DFT results

Compound & System & Theory & Remark & Result \\
\hline
perovskite compound CaHfO$_{3}$ & (111)-oriented film under +2% biaxial strain, space group P21/c, pseudocubic axes with a ≤ b ≤ c, single domain, 0 K, constant strain & GGA-PBEsol & not checked against measurements & large-signal ε$_{r}$ (E ⊥ film plane, ±1 MV/cm) 34.1; through-thickness polarization induced by a 1 MV/cm field 2.93 μC/cm²; out-of-plane W$_{st}$ at 1 MV/cm 1.46 J/cm³ \\
rutile-type TiO$_{2}$ & (111) film clamped to the lattice of IrO2, space group C2/m, the ideal rutile cell's axes a ≤ b, single domain at 0 K and fixed strain & r²SCAN+rVV10 with PBEsol's Born charges and ε∞ & this method missed its lab check; functionals disagree on whether it's polar; its symmetry isn't settled; undoped rutile TiO2 comes out much too soft & large-signal ε$_{r}$ (E ⊥ film plane, ±1 MV/cm) 208; through-thickness polarization induced by a 1 MV/cm field 18.37 μC/cm²; out-of-plane W$_{st}$ at 1 MV/cm 8.66 J/cm³ \\
perovskite BaTiO3 & (110) film at -2% biaxial strain, space group Amm2, pseudocubic axes a ≤ b, single domain at 0 K and fixed strain & LDA & the same calculation in r2SCAN+rVV10 missed its lab check; the field probably drives it into or near another form; the cell is polar, so this may be a frozen ferroelectric's response & large-signal ε$_{r}$ (E ⊥ film plane, ±1 MV/cm) 76.9; field-induced polarization perpendicular to the film at 1 MV/cm, for the stiffer field polarity 4.80 μC/cm²; volumetric energy storage density (ESD) at 1 MV/cm across the film thickness in the stiffer bias polarity 2.23 J/cm³ \\
Sr$_{2}$TiO$_{4}$:La,Al (RP structure, 1 La_Sr and 1 Al_Ti per 4 f.u.) & lowest arrangement found, stress-free, space group Pmm2, the ideal Ruddlesden-Popper cell's axes a ≤ b, single domain at 0 K and fixed strain & GGA-PBEsol & the same calculation in r2SCAN+rVV10 missed its lab check & b-axis relative permittivity between −1 and +1 MV/cm 61.4; field-induced polarization along b at 1 MV/cm 5.35 μC/cm²; dielectric energy density at an applied field of 1 MV/cm in the b direction 2.41 J/cm³ \\
anatase polymorph of TiO$_{2}$ with 1 O-site vacancy and substitution of 2 Ti by Ga per 8 formula units & space group C2/m, lowest-energy configuration sampled, fully relaxed at zero pressure, a ≤ b in the parent anatase frame, single domain, strain held fixed, 0 K & r²SCAN+rVV10 with PBEsol's Born charges and ε∞ & this method missed its lab check; the anatase cell is probably only metastable & b-axis relative permittivity between −1 and +1 MV/cm 24.3; field-induced polarization along b at 1 MV/cm 2.06 μC/cm²; dielectric energy density at an applied field of 1 MV/cm in the b direction 1.03 J/cm³ \\
perovskite LaScO3 & (110) film at -2% biaxial strain, space group Pnma, pseudocubic axes a ≤ b, single domain at 0 K and fixed strain & r²SCAN+rVV10 with PBEsol's Born charges and ε∞ & not checked against measurements & large-signal ε$_{r}$ (E ⊥ film plane, ±1 MV/cm) 27.3; through-thickness polarization induced by a 1 MV/cm field 2.33 μC/cm²; out-of-plane W$_{st}$ at 1 MV/cm 1.16 J/cm³ \\
perovskite SrTiO$_{3}$:Ca (4 Ca_Sr per 8 f.u.) & one quasi-random cell, (001) film at -2% biaxial strain, space group P42mc, pseudocubic axes a ≤ b, single domain at 0 K and fixed strain & r²SCAN+rVV10 with PBEsol's Born charges and ε∞ & this method missed its lab check; the perovskite cell's tilts and polarity may come from its cation order; for one orientation of the dopants; the cell is polar, so this may be a frozen ferroelectric's response; omits the quantum motion that keeps real SrTiO3 non-polar & large-signal ε$_{r}$ (E ⊥ film plane, ±1 MV/cm) 36.6; field-induced polarization perpendicular to the film at 1 MV/cm, for the stiffer field polarity 2.99 μC/cm²; volumetric energy storage density (ESD) at 1 MV/cm across the film thickness in the stiffer bias polarity 1.50 J/cm³ \\
rock-salt MgO supercell with 2 of its 16 Mg atoms replaced by Be & one quasi-random cell, (001) film at -2% biaxial strain, space group P1, pseudocubic axes a ≤ b, single domain at 0 K and fixed strain & r²SCAN+rVV10 with PBEsol's Born charges and ε∞ & not checked against measurements; r2SCAN+rVV10 misses the rise in permittivity seen in real (Be,Mg)O films & large-signal ε$_{r}$ (E ⊥ film plane, ±1 MV/cm) 11.2; field-induced polarization perpendicular to the film at 1 MV/cm, for the stiffer field polarity 0.90 μC/cm²; volumetric energy storage density (ESD) at 1 MV/cm across the film thickness in the stiffer bias polarity 0.45 J/cm³ \\
perovskite SrTiO$_{3}$:Hf (1 Hf_Ti per 4 f.u.) & (111) film at -2% biaxial strain, space group P1, pseudocubic axes a ≤ b ≤ c, single domain at 0 K and fixed strain & GGA-PBEsol & the same calculation in r2SCAN+rVV10 missed its lab check; for one orientation of the dopants; seems to include a switch that may be irreversible; the cell is polar, so this may be a frozen ferroelectric's response; omits the quantum motion that keeps real SrTiO3 non-polar & large-signal ε$_{r}$ (E ⊥ film plane, ±1 MV/cm) 153; field-induced polarization perpendicular to the film at 1 MV/cm, for the stiffer field polarity 9.79 μC/cm²; volumetric energy storage density (ESD) at 1 MV/cm across the film thickness in the stiffer bias polarity 3.69 J/cm³ \\
perovskite SrTiO3 & (001) film at -3% biaxial strain, space group I4cm, pseudocubic axes a ≤ b, single domain at 0 K and fixed strain & r²SCAN+rVV10 with PBEsol's Born charges and ε∞ & this method missed its lab check; the cell is polar, so this may be a frozen ferroelectric's response; omits the quantum motion that keeps real SrTiO3 non-polar & large-signal ε$_{r}$ (E ⊥ film plane, ±1 MV/cm) 37.4; field-induced polarization perpendicular to the film at 1 MV/cm, for the stiffer field polarity 2.98 μC/cm²; volumetric energy storage density (ESD) at 1 MV/cm across the film thickness in the stiffer bias polarity 1.46 J/cm³ \\
periodic (101) heterostructure of rutile-structured TiO$_{2}$ and GeO$_{2}$ & repeated bilayer of 2 and 1 cation planes, free of stress, P21/c structure, ideal rutile basis, constant-strain monodomain values at 0 K & r²SCAN+rVV10 with PBEsol's Born charges and ε∞ & this method missed its lab check; undoped rutile TiO2 comes out much too soft & relative permittivity perpendicular to the layers, evaluated between ±1 MV/cm 35.2; polarization change ΔP$_{⊥}$ under 1 MV/cm applied normal to the layers 3.03 μC/cm²; stored energy density at an out-of-plane field of 1 MV/cm 1.52 J/cm³ \\
perovskite SrTiO3 with 1 Zr for Ti in 4 formula units & (001) film at -2% biaxial strain, space group P4, pseudocubic axes a ≤ b, single domain at 0 K and fixed strain & LDA & the same calculation in r2SCAN+rVV10 missed its lab check; for one orientation of the dopants; the cell is polar, so this may be a frozen ferroelectric's response; omits the quantum motion that keeps real SrTiO3 non-polar & large-signal ε$_{r}$ (E ⊥ film plane, ±1 MV/cm) 42.0; field-induced polarization perpendicular to the film at 1 MV/cm, for the stiffer field polarity 3.43 μC/cm²; volumetric energy storage density (ESD) at 1 MV/cm across the film thickness in the stiffer bias polarity 1.68 J/cm³ \\
rock-salt MgO supercell with 1 of its 16 Mg atoms replaced by Be & (001) film clamped to the lattice of NbN, space group Cm, pseudocubic axes a ≤ b, single domain at 0 K and fixed strain & GGA-PBEsol & not checked against measurements; r2SCAN+rVV10 misses the rise in permittivity seen in real (Be,Mg)O films & large-signal ε$_{r}$ (E ⊥ film plane, ±1 MV/cm) 8.07; field-induced polarization perpendicular to the film at 1 MV/cm, for the stiffer field polarity 0.62 μC/cm²; volumetric energy storage density (ESD) at 1 MV/cm across the film thickness in the stiffer bias polarity 0.31 J/cm³ \\
Ca-substituted SrTiO$_{3}$ perovskite (1 Ca replacing Ti, 1 O vacancy, 8-f.u. cell) & lowest-energy config. found, stress = 0, SG P1, pseudocubic a ≤ b ≤ c, single domain, 0 K, const. strain & r²SCAN+rVV10 with PBEsol's Born charges and ε∞ & this method missed its lab check; seems to include a switch that may be irreversible; the cell is polar, so this may be a frozen ferroelectric's response; omits the quantum motion that keeps real SrTiO3 non-polar & b-axis relative permittivity between −1 and +1 MV/cm 204; induced polarization along b at 1 MV/cm (stiffer sense) 7.19 μC/cm²; W$_{st}$ (1 MV/cm, E ∥ b, stiffer sense) 3.08 J/cm³; P$_{ind}$ along b at 1 MV/cm (softer field polarity) 28.72 μC/cm²; stored energy density U under an electric field of 1 MV/cm in the more polarizable sense along b 5.20 J/cm³ \\
CaTiO$_{3}$ in the perovskite structure with 4 La and 4 Al substituting for Ca and Ti, respectively, per 8 f.u. & single SQS cell clamped at its stress-free shape and volume, P1 space group, pseudocubic setting with a ≤ b ≤ c, one domain, T = 0 K & LDA & the same calculation in r2SCAN+rVV10 missed its lab check; the perovskite cell's tilts and polarity may come from its cation order; r2SCAN+rVV10 overestimates undoped CaTiO3's permittivity & large-signal permittivity along c over ±1 MV/cm 43.9; P(1 MV/cm) − P(0) along c in the stiffer sense 3.69 μC/cm²; volumetric energy density stored at a c-axis bias of 1 MV/cm of the stiffer polarity 1.83 J/cm³; electric polarisation induced by a 1 MV/cm field in the more polarisable sense of the c axis 3.90 μC/cm²; energy storage density at 1 MV/cm in the softer direction along the c axis 1.97 J/cm³ \\
anatase TiO$_{2}$:Y,Ta (1 Y and 1 Ta at Ti sites, 16-formula-unit cell) & lowest-energy configuration found, relaxed to zero stress, space group P1, parent anatase axes with a ≤ b, single domain at 0 K and constant strain & GGA-PBEsol & the same calculation in r2SCAN+rVV10 missed its lab check; seems to include a switch that may be irreversible; the cell is polar, so this may be a frozen ferroelectric's response & b-axis relative permittivity between −1 and +1 MV/cm 85.3; induced polarization along b at 1 MV/cm (stiffer sense) 5.22 μC/cm²; W$_{st}$ (1 MV/cm, E ∥ b, stiffer sense) 2.57 J/cm³; P$_{ind}$ along b at 1 MV/cm (softer field polarity) 9.71 μC/cm²; stored energy density U under an electric field of 1 MV/cm in the more polarizable sense along b 2.92 J/cm³ \\